crystal, system, functional, remark, result
the transition state of the gas-phase ligand exchange NiCp2 + AlCl3 → NiCpCl + AlCpCl2, "triplet path, step 1 of 2", ωB97X-D3(BJ), -, magnitude of ν_imag 78 cm^-1; total Hirshfeld charge of the reactant 1 fragment 0.34 e; net unpaired spin population on the atoms from the first reactant 1.97
"TS(WO2Cl2 + HCHO → W(HCOO)(OH)Cl2, gas-phase addition)", "S = 0 pathway, step 1 of 2", ωB97X-D3(BJ), -, magnitude of ν_imag 326 cm^-1; length of the extra tungsten-carbon bond connecting the two reaction partners 2.56 Å; MBO of the extra W–C bond between the two reactants 0.12; length of the extra tungsten-oxygen bond connecting the two reaction partners 2.16 Å; MBO of the extra W–O bond between the two reactants 0.49; length of the extra oxygen-carbon bond connecting the two reaction partners 1.95 Å
the transition state of the gas-phase oxidative addition PtCl2(CO)2 + H2O → PtH(OH)Cl2(CO)2, singlet path, ωB97X-D3(BJ), -, magnitude of ν_imag 1311 cm^-1; total Hirshfeld charge of the reactant 1 fragment 0.06 e
TS of Si(CH3)3(OCH3) + Si(OH)(NH2)3 → Si(CH3)3(OSi(NH2)3) + CH3OH (gas phase), singlet path; second reactant: a molecular model of a silanol on nitride; surface modeled: silicon nitride, ωB97X-D3(BJ), -, magnitude of ν_imag 390 cm^-1; total Hirshfeld charge of the reactant 1 fragment 0.08 e
gas-phase GeCl4 + CH3 → GeCl3 + CH3Cl abstraction transition state, doublet PES, ωB97X-D3(BJ), -, magnitude of ν_imag 484 cm^-1; total Hirshfeld charge of the reactant 1 fragment -0.11 e; net unpaired spin population on the atoms from the first reactant 0.54
transition structure for formation of BHCl2 and SiCl(CH3)3 via gas-phase ligand exchange of BCl3 with SiH(CH3)3, along the singlet reaction coordinate, ωB97X-D3(BJ), -, magnitude of ν_imag 196 cm^-1; total Hirshfeld charge of the reactant 1 fragment -0.27 e
the transition state of the gas-phase reaction Al(CH3)3 + cyclo[OSiH2OSiH2] → Al(OSiH2OSiH2CH3)(CH3)2, singlet path; second reactant: a molecular model of a siloxane ring of two Si; surface modeled: silica, ωB97X-D3(BJ), -, magnitude of ν_imag 181 cm^-1; length of the extra aluminum-silicon bond connecting the two reaction partners 2.83 Å; MBO of the extra Al–Si bond between the two reactants 0.12; total Hirshfeld charge of the reactant 1 fragment 0.11 e
gas-phase protonolysis TS for SiH3N(CH3)2 + N2H4 → SiH3NHNH2 + HN(CH3)2, along the singlet reaction coordinate, ωB97X-D3(BJ), -, magnitude of ν_imag 1359 cm^-1; total Hirshfeld charge of the reactant 1 fragment -0.01 e
the transition state of the gas-phase protolysis Rh(CH2CHCH2)3 + CH3CH(CH3)OH → Rh(CH3CH(CH3)O)(CH2CHCH2)2 + CH3CHCH2, singlet path, ωB97X-D3(BJ), -, magnitude of ν_imag 1359 cm^-1; total Hirshfeld charge of the reactant 1 fragment 0.11 e
gas-phase ZnCl2 + SiCl3 → ZnCl + SiCl4 abstraction transition state, doublet PES, ωB97X-D3(BJ), -, magnitude of ν_imag 72 cm^-1; length of the extra zinc-silicon bond connecting the two reaction partners 2.50 Å; MBO of the extra Zn–Si bond between the two reactants 0.50; total Hirshfeld charge of the reactant 1 fragment 0.06 e; net unpaired spin population on the atoms from the first reactant 0.53
transition state for gas-phase oxidative addition of HCl to Ru(C6H6) to give RuH(C6H6)Cl, along the singlet reaction coordinate, ωB97X-D3(BJ), spin-contaminated, magnitude of ν_imag 433 cm^-1; total Hirshfeld charge of the reactant 1 fragment -0.12 e; magnitude of the net spin population on the first reactant's atoms 0.01
the transition state of the gas-phase reaction HfCp2Cl2 + Si(OH)3(Si(OH)3) → Hf(Si(OH)3)Cp2Cl + SiCl(OH)3, "singlet path; second reactant: a molecular model of an oxygen vacancy, which is an Si-Si bond; surface modeled: silica", ωB97X-D3(BJ), "another of the model's groups binds in the highest saddle, which may lie too low", magnitude of ν_imag 154 cm^-1; length of the extra hafnium-oxygen bond connecting the two reaction partners 2.14 Å; MBO of the extra Hf–O bond between the two reactants 0.57; total Hirshfeld charge of the reactant 1 fragment 0.22 e
the transition state of the gas-phase reaction Si(OCH3)3(CH2CH2CH3) + Si(OH)2(OSiH3)2 → Si(OCH3)2(CH2CH2CH3)(OSi(OH)(OSiH3)2) + CH3OH, singlet path; second reactant: a molecular model of a geminal silanol; surface modeled: silica, ωB97X-D3(BJ), -, magnitude of ν_imag 844 cm^-1; total Hirshfeld charge of the reactant 1 fragment 0.13 e
transition state of the gas-phase reaction Mo(MeCp)(CO)(NO) + Si(OH)2(OSiH3)2 → MoH(OSi(OH)(OSiH3)2)(MeCp)(CO)(NO), singlet path; second reactant: a molecular model of a geminal silanol; surface modeled: silica, ωB97X-D3(BJ), -, magnitude of ν_imag 1334 cm^-1; length of the extra carbon-hydrogen bond connecting the two reaction partners 1.74 Å; MBO of the extra C–H bond between the two reactants 0.21; total Hirshfeld charge of the reactant 1 fragment 0.20 e
transition state of the gas-phase protolysis Ru(EtCp)(dmpd) + HCl → Ru(EtCp)Cl + Hdmpd, "singlet path, step 2 of 2; Hdmpd: 2,4-dimethyl-1,3-pentadiene, dmpd: 2,4-dimethylpentadienyl", ωB97X-D3(BJ), -, magnitude of ν_imag 207 cm^-1; total Hirshfeld charge of the reactant 1 fragment 0.54 e
the transition state of the gas-phase silylation MoO2I2 + Si2H6 → MoO2(SiH3)I + SiH3I, singlet path, ωB97X-D3(BJ), -, magnitude of ν_imag 118 cm^-1; total Hirshfeld charge of the reactant 1 fragment -0.21 e